Task: estimate the RPBE//rev-vdW-DF2 result for CH3CO adsorbed on Al-terminated NiAl(100) (remark: the same calculation in rev-vdW-DF2 missed its lab check).
Answer: formation energy (against CH4(g), H2O(g) and H2(g)) 1.24 eV

Task: estimate the rev-vdW-DF2 result for SiHOCH(CH3)2 on the Si/Ti-terminated C54 TiSi2(131) surface (a < b < c setting) (remark: this method missed its lab check).
Answer: formation energy (against CH4(g), H2O(g), SiH4(g) and H2(g)) -0.44 eV

Task: estimate the HISS result for the In_As point defect near the HfO2/In-terminated InAs(001) heterointerface (5.0 Å into the InAs from interface 2, the lower cation-terminated (001) face of InAs against HfO2, at a site bonded to 4 In, Fermi level at the VBM of InAs, against tetragonal In and grey As) (remark: one site in one model; a hybrid's energy for a metal is a doubtful reference; not checked against measurements).
Answer: formation energy (charge +2) 2.40 eV, formation energy (charge +1) 2.39 eV, formation energy (charge 0) 2.66 eV, formation energy (charge -1) 3.21 eV and formation energy (charge -2) 4.12 eV

Q: What does DD-PBE0 give for a substitutional fluorine impurity (F_O) in amorphous In-Ga-Zn-O of composition In:Ga:Zn = 3:2:1 (at an O site originally bonded to Ga at 1.91 Å, In at 2.17 Å, In at 2.21 Å, Zn at 2.24 Å, Fermi level at the conduction band minimum, against ½F2 and ½O2) (remark: a learned potential made the glass; not checked against measurements; one site in one model; includes a lasting rearrangement of the glass)?
A: The formation energy (charge +1) is -0.87 eV.

Q: What does RPBE//rev-vdW-DF2 give for CHOH adsorbed on Mo(321) precovered with 2.7 CH2CHCH2 per nm² (1.11 nm² cell) (remark: the same calculation in rev-vdW-DF2 missed its lab check on clean surfaces)?
A: The formation energy (against CH4(g), H2O(g) and H2(g)) is 2.06 eV and the change in adsorption energy from the clean surface (positive if weaker) is 0.33 eV.

Q: What does r²SCAN+rVV10//rev-vdW-DF2 give for atomic H adsorbed on Rh(111) precovered with 5.0 I per nm² (1.01 nm² cell) (remark: the same calculation in rev-vdW-DF2 missed its lab check on clean surfaces; the slab's lower magnetic state isn't used)?
A: The formation energy (against H2(g)) is -0.45 eV and the change in adsorption energy from the clean surface (positive if weaker) is 0.18 eV.

Q: What does optB88-vdW//rev-vdW-DF2 give for AlHF adsorbed on the Pt (111) facet (remark: the same calculation in rev-vdW-DF2 missed its lab check; some starts fell apart, so it may be short-lived)?
A: The formation energy (against Al(s) and HF(g)) is -2.92 eV.

Task: estimate the HISS result for interstitial B near the interface of amorphous SiO2 on amorphous InGaZnO4 (0.6 Å into the amorphous SiO2 from interface 2, bonded to 3 O at charge +3, bonded to 3 O at charge +1, Fermi level at the VBM of amorphous InGaZnO4, against α-rhombohedral B) (remark: one site in one model; includes a wider rearrangement of the stack; the defect moves or rebonds away from this site; not converged with the cell's size; an unsure charge correction; not checked against measurements).
Answer: formation energy (charge +3) -11.31 eV

Q: What does HISS give for amorphous indium gallium zinc oxide (In:Ga:Zn = 4:1:1 in atomic ratio) with interstitial chlorine (mean over sites, Fermi level at the conduction band minimum, against ½Cl2) (remark: a learned potential made the glass; not checked against measurements)?
A: The formation energy (charge -1) is -1.20 eV.

Q: What does r²SCAN give for a Si vacancy close to the SiO2/strained Si0.75Ge0.25(110) interface (in-plane lattice constant of Si) (2.6 Å into the Si0.75Ge0.25 from interface 2, at a site bonded to 2 Ge + 2 Si, Fermi level at the VBM of Si0.75Ge0.25, against Si) (remark: one site in one model; not checked against measurements)?
A: The formation energy (charge -1) is 3.65 eV and the formation energy (charge -2) is 4.30 eV.

Q: What does optB88-vdW//rev-vdW-DF2 give for the (CH3)3CN adsorbate on the aluminum-terminated (110) face of Al3Ta already covered by 17.2 additional aluminum atoms per square nanometer (1.4 nm² cell) (remark: the same calculation in rev-vdW-DF2 missed its lab check on clean surfaces)?
A: The formation energy (against CH4(g), NH3(g) and H2(g)) is 1.00 eV and the change in adsorption energy from the clean surface (positive if weaker) is -0.38 eV.

Task: estimate the r²SCAN+rVV10//rev-vdW-DF2 result for CH3CH(CH3)NCHCH* on Al-terminated Ni2Al3(10-11) (remark: the same calculation in rev-vdW-DF2 missed its lab check).
Answer: formation energy (against CH4(g), NH3(g) and H2(g)) 3.30 eV

Q: What does HSE06 give for V_N near the a-Al2O3/a-Si3N4 interface (5.2 Å into the amorphous Si3N4 from interface 2, at a site bonded to 3 Si, Fermi level at the VBM of amorphous Si3N4, against N2 molecules) (remark: one site in one model; not checked against measurements)?
A: The formation energy (charge +2) is 2.05 eV, the formation energy (charge +1) is 2.33 eV, the formation energy (charge 0) is 4.83 eV, the formation energy (charge -1) is 6.97 eV and the formation energy (charge -2) is 10.23 eV.

Task: estimate the optB88-vdW//rev-vdW-DF2 result for Hf(NH3)Cl3 adsorbed on HfN(100) exposing both Hf and N atoms (remark: the same calculation in rev-vdW-DF2 missed its lab check).
Answer: formation energy (against Hf(s), HCl(g), NH3(g) and H2(g)) -8.24 eV

Q: What does r²SCAN give for N on O's site near the interface of amorphous Al2O3 on amorphous InGaZnO4 (2.6 Å into the amorphous Al2O3 from interface 2, at a site bonded to 2 Al, Fermi level at the VBM of amorphous InGaZnO4, against N2 molecules and O2 molecules) (remark: one site in one model; its depth differs with its charge; not checked against measurements)?
A: The formation energy (charge +1) is 4.30 eV.

Q: What does optB88-vdW//rev-vdW-DF2 give for CCOH adsorbed on Ir(100) (remark: the same calculation in rev-vdW-DF2 missed its lab check)?
A: The formation energy (against CH4(g), H2O(g) and H2(g)) is 2.24 eV.